Computed values

Ti3In (Pm-3m, No. 221), neutral Ti on the In site (TiIn), supercell size: 32 atoms, chemical potential limit: In-rich by r2SCAN+SOC (remark: doubtful: it includes the strain energy of another functional's geometry) → formation energy 1.14 eV
Nb2V2CN3 (P3m1, No. 156), neutral native N interstitial (N_{i}), 32-site supercell, all Δμ = 0 relative to the elemental phases by PET-OMat-S (machine-learned potential) → formation energy 3.90 eV
SnBr2 (Pnma, No. 62), neutral native Br interstitial (Br_{i}), supercell size: 24 atoms, chemical potential limit: Sn-rich by BEEF-vdW (remark: doubtful: it includes the strain energy of another functional's geometry) → formation energy 3.24 eV
CuZn2P2O8 (P-1, No. 2), neutral Zn vacancy (VZn), 26-site supercell, all Δμ = 0 relative to the elemental phases by SevenNet-0 (machine-learned potential) → formation energy 4.88 eV
Ti6Ir7Al16 (Fm-3m), neutral Ir vacancy (site 2 of 2), 29-atom cell, from the pure elements by r2SCAN → formation energy 3.71 eV
Co3Pt4Ni (I4/mmm, No. 139), neutral Ni on the Co site (NiCo) (next to 4 Ni and 8 Pt), 32-site supercell, all Δμ = 0 relative to the elemental phases by r2SCAN+rVV10 → formation energy 0.04 eV
BaRhO6I (P312, No. 149), neutral interstitial He (He_{i}), 27-site supercell, all Δμ = 0 relative to the elemental phases by r2SCAN → formation energy 0.20 eV
NbWS4 (P1, No. 1), neutral interstitial H (H_{i}), 36-site supercell, all Δμ = 0 relative to the elemental phases by rVV10 → formation energy -0.05 eV
La2Ru2GeSi (P4mm, No. 99), neutral Ru vacancy (VRu), 24-site supercell, all Δμ = 0 relative to the elemental phases by optB88-vdW (remark: doubtful: it includes the strain energy of another functional's geometry) → formation energy 1.49 eV
MgCdZn4O6 (P3, No. 143), neutral native Cd interstitial (Cd_{i}), 36-site supercell, all Δμ = 0 relative to the elemental phases by r2SCAN (remark: doubtful) → formation energy 4.21 eV
InGa6AlN8 (P3m1, No. 156), neutral N vacancy (VN) (site 7 of 8), 48-site supercell, all Δμ = 0 relative to the elemental phases by r2SCAN+D4 → formation energy 4.31 eV
MnAuCuAl (F-43m, No. 216), neutral Al vacancy (VAl), 32-site supercell, all Δμ = 0 relative to the elemental phases by PBEsol → formation energy 2.16 eV
CaZn2 (P63/mmc), neutral Zn vacancy (12-fold site), 36-atom cell, Zn-rich by r2SCAN+D3(BJ) → formation energy 1.25 eV
Pd5Cu3 (Cmmm, No. 65), neutral Pd vacancy (VPd) (site 3 of 3), supercell size: 32 atoms, chemical potential limit: Pd-rich by r2SCAN → formation energy 1.33 eV
Ra2FeTaO6 (Fm-3m, No. 225), neutral O vacancy (VO), 40-site supercell, all Δμ = 0 relative to the elemental phases by PBEsol (remark: not the ground state) → formation energy 3.66 eV
Ca3Pt3Cu (Cmcm, No. 63), neutral interstitial C (C_{i}), 42-site supercell, all Δμ = 0 relative to the elemental phases by HSE06 (remark: doubtful: it includes the strain energy of another functional's geometry) → formation energy 2.14 eV
MgMn2Cl6 (C2/m, No. 12), neutral Cl vacancy (VCl) (next to 3 Mn), 36-site supercell, all Δμ = 0 relative to the elemental phases by r2SCAN (remark: not the ground state; doubtful: it includes the strain energy of another functional's geometry) → formation energy 3.90 eV
ScZrSi (P4/nmm, No. 129), neutral Zr on the Sc site (ZrSc), 24-site supercell, all Δμ = 0 relative to the elemental phases by HSE06 (remark: doubtful: it includes the strain energy of another functional's geometry) → formation energy 0.18 eV
CaLu2O4 (Fd-3m), neutral Ca-on-Lu antisite, 28-atom cell, from the pure elements by LDA (remark: doubtful: it includes the strain energy of another functional's geometry) → formation energy 3.58 eV
InAu2Sb (P-6m2, No. 187), neutral Au on the In site (AuIn), 32-site supercell, all Δμ = 0 relative to the elemental phases by PBEsol (remark: doubtful) → formation energy 0.72 eV
CrZnSF5 (P1, No. 1), neutral F vacancy (VF) (site 8 of 10), 32-site supercell, all Δμ = 0 relative to the elemental phases by HSE06 (remark: doubtful: a label or description may not fit the structure that was computed) → formation energy 2.40 eV
NiCuZnAl (P4mm, No. 99), neutral Cu on the Zn site (CuZn), 32-site supercell, all Δμ = 0 relative to the elemental phases by BLYP (remark: doubtful: it includes the strain energy of another functional's geometry) → formation energy -0.01 eV
Pb4S3Se (Cmmm, No. 65), neutral S on the Pb site (SPb) (next to 4 S and 2 Se), 32-site supercell, all Δμ = 0 relative to the elemental phases by rVV10 (remark: doubtful: it includes the strain energy of another functional's geometry) → formation energy 2.68 eV
BaPt4In (F-43m), neutral In-on-Ba antisite, 24-atom cell, from the pure elements by PBEsol → formation energy 1.94 eV
CoPtNi2 (I-4m2, No. 119), neutral interstitial N (N_{i}), 32-site supercell, all Δμ = 0 relative to the elemental phases by PET-OMat-S (machine-learned potential) → formation energy 0.98 eV
Ba8Bi5Te (I-4, No. 82), neutral interstitial C (C_{i}), 28-site supercell, all Δμ = 0 relative to the elemental phases by SevenNet-l3i5 (machine-learned potential) → formation energy 3.73 eV
Na5InS4 (P21/m, No. 11), neutral native S interstitial (S_{i}), 40-site supercell, all Δμ = 0 relative to the elemental phases by LDA (remark: doubtful: it includes the strain energy of another functional's geometry) → formation energy 0.24 eV
Zr2Pt2GaAl (P-6m2, No. 187), neutral Al vacancy (VAl), 36-site supercell, all Δμ = 0 relative to the elemental phases by HSE06 (remark: doubtful: it includes the strain energy of another functional's geometry) → formation energy 2.55 eV
PbCd5S2Se4 (Cm, No. 8), neutral Se vacancy (VSe) (site 2 of 4), 36-site supercell, all Δμ = 0 relative to the elemental phases by SevenNet-0+D3(BJ) (machine-learned potential) → formation energy 2.83 eV
EuAl2Ge2 (P-3m1, No. 164), neutral Ge on the Al site (GeAl), 30-site supercell, all Δμ = 0 relative to the elemental phases by PBEsol → formation energy 0.71 eV
Mn3ZnC2 (P63/mmc, No. 194), neutral C on the Zn site (CZn), 48-site supercell, all Δμ = 0 relative to the elemental phases by r2SCAN (remark: doubtful) → formation energy 3.40 eV
LaGeI (P-3m1, No. 164), neutral interstitial O (O_{i}), 24-site supercell, all Δμ = 0 relative to the elemental phases by MACE-MPA-0 (machine-learned potential) (remark: doubtful: it includes the strain energy of another functional's geometry) → formation energy -4.03 eV